First-principles data

formula & space group & functional & remark & energy of mixing ΔE_mix (reference states: MoIrRh3Ni3 and WIrRh3Ni3, both in space group P-4m2) [meV/atom] \\
\hline
Ni6Rh6Ir2WMo & No. 121 & MS-PBEl & doubtful: it includes the strain energy of another functional's geometry & -4.053 \\